Simulation summary

Calculations on AuCo4La8 in C2/m, No. 12 with r²SCAN yield a C11 of 52.0 GPa, a C12 of 24.3 GPa, a C13 of 30.1 GPa, a C22 of 56.5 GPa, a C23 of 26.4 GPa and a C33 of 71.8 GPa. Calculations on AlCu2BS4 in I-4, No. 82 with r2SCAN + SOC yield a hole-band spin splitting of 2 meV, an α (VB spin splitting) of 0.07 eV Å and an energy separation of the spin-split conduction bands of 0.00 meV. Calculations on Ca5Sb2Te2 in Cmce, No. 64 with r2SCAN+rVV10 yield an electron band mass of 1.10 m_0. With r²SCAN, we obtain for K2AgAsO4 in I-4 an effective hole mass parallel to the ab plane of 7.8 m_0 and an effective mass of holes in the c direction of 8.3 m_0. Calculations on MnS2 in P63mc with r2SCAN+rVV10 yield a ΔE_hull of 0.0 meV per atom, an atomization energy per atom of 4.01 eV/atom and a density of 3.60 g/cm³. In the lab, MnS2 (cubic, Pa-3) shows a density of 3.463 g/cm³. With r²SCAN, we obtain for Al3Au8Sr3 in C2/m, No. 12 a N(E_F) including spin-orbit coupling of 0.36 per eV per atom. Calculations on AuZr4C2 in Cmcm, No. 63 with r²SCAN yield a bulk modulus K of 169 GPa. With r²SCAN, we obtain for ZnTi4GeC2 in P-6m2, No. 187 a reflectivity (450 nm) of 47 %, a reflectivity (550 nm) of 47 %, a reflectivity (633 nm) of 53 % and a reflectivity (650 nm) of 54 %.